Simulation summary

tetragonal H₂Li₂Pt [I4/mmm, #139] / derived from ABINIT (r2SCAN) and from the RPA on formation and cohesion (on PBE's orbitals) / RPA correction to the formation energy: 0.07 eV per atom
fluorite-type ScH2 [Fm-3m] / derived from our DFT code (PBEsol) and from the RPA on formation and cohesion (on PBE's orbitals) / RPA correction to the formation energy: 0.08 eV per atom
AlB2-type vanadium diboride [P6/mmm, #191] / derived from our DFT code (r2SCAN) and from the RPA on formation and cohesion (on PBE's orbitals) / RPA correction to the formation energy: 0.05 eV per atom
rock-salt nickel hydride / derived from our DFT code (r2SCAN) and from the RPA on formation and cohesion (on PBE's orbitals) / RPA correction to the formation energy: 0.07 eV per atom
rhombohedral LiN₂Nb [R3̄m, #166] / derived from our DFT code (r2SCAN) and from the RPA on formation and cohesion (on PBE's orbitals) / RPA correction to the formation energy: 0.16 eV per atom
defect wurtzite C₂HN₃ / derived from our DFT code (r2SCAN) and from the RPA on formation and cohesion (on PBE's orbitals) / RPA correction to the formation energy: 0.08 eV per atom
cubic palladium hydride [Fm3̄m, #225] / derived from our DFT code (r2SCAN) and from the RPA on formation and cohesion (on PBE's orbitals) / RPA correction to the formation energy: 0.06 eV per atom
RhH2 [Fm-3m] / derived from ABINIT (r2SCAN) and from the RPA on formation and cohesion (on PBE's orbitals) / RPA correction to the formation energy: 0.13 eV per atom
Ru2NbAl [Fm-3m] / derived from our DFT code (r2SCAN) and from the RPA on formation and cohesion (on PBE's orbitals) / RPA correction to the formation energy: 0.07 eV per atom
cubic cerium nitride [Fm3̄m, #225] / derived from our DFT code (PBEsol) and from the RPA on formation and cohesion (on PBE's orbitals) / RPA correction to the formation energy: -0.09 eV per atom
cubic Ca₂H₆Ru [Fm3̄m, #225] / derived from our DFT code (r2SCAN) and from the RPA on formation and cohesion (on PBE's orbitals) / RPA correction to the formation energy: 0.09 eV per atom